Q: What does RPBE//r²SCAN+rVV10 give for the clean Rh(111) surface after uptake of 5.4 S atoms/nm² (0.75 nm² surface cell) (remark: r2SCAN+rVV10 missed its lab check on level shifts; r2SCAN+rVV10's magnetism here may be an artefact)?
A: The electronic work function is 5.05 eV and the ΔWF vs. unmodified surface is 0.06 eV.